DFT results

tetragonal Ba3Li16Te11 (P4/mmm, tetragonal)
functional: r2SCAN+rVV10
formation energy: -1.35 eV/atom

trigonal Sn3Co3MgLi (P-3m1, trigonal)
functional: r²SCAN
formation energy: -0.01 eV/atom

tetragonal GeMoO4 (P-421m, tetragonal)
functional: r²SCAN
formation energy: -1.91 eV/atom

tetragonal Nb3Si2 (P4/mbm, tetragonal), nonmagnetic calculation
functional: r²SCAN
formation energy: -0.70 eV/atom

WCu3 (Fm-3m)
functional: r²SCAN
formation energy: 0.46 eV/atom

tetragonal AlCa2Li9NF13 (I4/mmm, tetragonal)
functional: r²SCAN
formation energy: -3.24 eV/atom

orthorhombic Au3V2P3 (Pmmn, orthorhombic)
functional: r2SCAN+rVV10
formation energy: -0.42 eV/atom

triclinic RuCrSbO7 (P1, triclinic)
functional: r2SCAN+U+rVV10
formation energy: -1.55 eV/atom